Crystal, Space group, System, Method, Remark, Result
HfTa2MoC4, I-4m2, "Sn substituting for Ta (site 1 of 2), 25% Sn", DFT-r2SCAN, -, density of states within about 0.4 eV of the Fermi level 0.305 states/eV per atom
Au19Sn4W, "R3, #146", -, r²SCAN+D3(BJ)-ATM+SOC, -, density of states within about 0.4 eV of the Fermi level 0.359 states/eV per atom
Al2Au2Y, "I4/mmm, #139", -, DFT-HSE06, -, density of states within about 0.4 eV of the Fermi level 0.410 states/eV per atom
ordered Sn0.5Ge0.5, "Cm, #8", -, DFT-r2SCAN, -, density of states within about 0.4 eV of the Fermi level 0.081 states/eV per atom
Cu7Sn, "Fm-3m, #225", "Sn-site Bi, site fraction 1/4", DFT (LDA), -, density of states within about 0.4 eV of the Fermi level 0.304 states/eV per atom
ScPt3Al2, P63/mmc, -, r²SCAN+SOC, -, density of states within about 0.4 eV of the Fermi level 0.262 states/eV per atom
Ba2Ge4Rh5, "Fmmm, #69", "neutral vacancy on the Rh sublattice (site 1 of 3), 33 atoms per supercell", DFT-HSE06, -, density of states within about 0.4 eV of the Fermi level 0.333 states/eV per atom
Ti6PdAu, Pm-3, "In substituting for Pd, 1 in 4", DFT-PBEsol, -, density of states within about 0.4 eV of the Fermi level 1.147 states/eV per atom
AlAsGa2In3N5, "Cm, #8", -, mBEEF, -, density of states within about 0.4 eV of the Fermi level 0.073 states/eV per atom
BiGa2Sr5, "I4/mcm, #140", "Ga-site Sn (site 2 of 2), x_Sn = 25%", DFT-HSE06, -, density of states within about 0.4 eV of the Fermi level 0.577 states/eV per atom
NiRh4Si2, "R-3m, #166", -, HSE12s, -, density of states within about 0.4 eV of the Fermi level 0.501 states/eV per atom
AsSb3Sc6Se2, "C2/m, #12", -, r²SCAN+D3(BJ), -, density of states within about 0.4 eV of the Fermi level 0.384 states/eV per atom
In3PSb2, "P-3m1, #164", -, HISS, -, density of states within about 0.4 eV of the Fermi level 0.385 states/eV per atom
Co2Ga3, "P-3m1, #164", "Ga-site Hg (11-fold site), x_Hg = 5.56%", DFT (LDA), -, density of states within about 0.4 eV of the Fermi level 0.815 states/eV per atom
Pt3SnSr2, "R-3m, #166", "Sr-site Na, site fraction 1/8", DFT-HSE06, -, density of states within about 0.4 eV of the Fermi level 0.326 states/eV per atom
F6NaPdTl2, "I4/mmm, #139", -, DFT-HSE06, -, density of states within about 0.4 eV of the Fermi level 0.269 states/eV per atom
Ba4MgAg2, P63/mmc, "neutral Ba vacancy (6-fold site), 42-atom cell", SOGGA, -, density of states within about 0.4 eV of the Fermi level 1.028 states/eV per atom
Ta2WSe4Te2, P3m1, "neutral Te vacancy (site 2 of 2), 36-atom cell", DFT-HSE06, "doubtful: the cells may differ in a second way, such as a distortion that only some of them made, so their differences needn't come from the stated change", density of states within about 0.4 eV of the Fermi level 0.382 states/eV per atom
F6GaPd, "P-1, #2", "neutral vacancy on the F sublattice (site 2 of 3), 32 atoms per supercell", AM05, -, density of states within about 0.4 eV of the Fermi level 0.443 states/eV per atom
InNSc2V, "P4/mmm, #123", "neutral vacancy on the In sublattice, 30 atoms per supercell", DFT-r2SCAN, -, density of states within about 0.4 eV of the Fermi level 0.532 states/eV per atom; spin polarisation near the Fermi level 4.69 %; net spin moment of the cell 13.73 μB; largest spin moment on one atom 1.879 μB
PtAu7, Fm-3m, "neutral Au vacancy (next to 10 Au and 2 Pt), 32-atom cell", GAM, -, density of states within about 0.4 eV of the Fermi level 0.275 states/eV per atom
Bi5In5Sn2, "C2/m, #12", -, BEEF-vdW, -, density of states within about 0.4 eV of the Fermi level 0.515 states/eV per atom
GaPdRhZn, "P4mm, #99", "neutral Pd-on-Zn antisite, 32 atoms per supercell", DFT-r2SCAN, -, density of states within about 0.4 eV of the Fermi level 0.294 states/eV per atom
As2CdSi, "P-4m2, #115", "Si-site Al, site fraction 1/8", SOGGA, -, density of states within about 0.4 eV of the Fermi level 0.247 states/eV per atom
D019 InTi3, -, "In-site Ga, site fraction 1/6", DFT-PBEsol, -, density of states within about 0.4 eV of the Fermi level 1.217 states/eV per atom
N3NbTa2, "Amm2, #38", "N-site O (next to 6 Ta), x_O = 16.7%", DFT-PBEsol, -, density of states within about 0.4 eV of the Fermi level 0.283 states/eV per atom
B2 AlCo, "Pm-3m, #221", "Al-site B, x_B = 6.25%", DFT-PBEsol, "doubtful: the k-mesh, or the interpolation on it, may be too coarse", density of states within about 0.4 eV of the Fermi level 0.494 states/eV per atom
Cu3In2, "P-3m1, #164", -, MS1, -, density of states within about 0.4 eV of the Fermi level 0.230 states/eV per atom
CNb2, "P-3m1, #164", "Nb-site Sn, site fraction 1/18", DFT-PBEsol, -, density of states within about 0.4 eV of the Fermi level 0.464 states/eV per atom
full-Heusler Co2GeMn, -, "Ge-site Sn, site fraction 1/8", vdW-DF2, -, density of states within about 0.4 eV of the Fermi level 0.415 states/eV per atom; spin polarisation near the Fermi level 59.19 %; net spin moment of the cell 40 μB; largest spin moment on one atom 3.000 μB
Ga2Sc5Si, "Fmmm, #69", "Sc-site Mg (11-fold site), site fraction 1/20", DFT-r2SCAN, -, density of states within about 0.4 eV of the Fermi level 0.910 states/eV per atom
Co8RhTa3, "P2/m, #10", "Ta-site Sc (next to 12 Co), site fraction 1/6", optPBE-vdW, -, density of states within about 0.4 eV of the Fermi level 1.151 states/eV per atom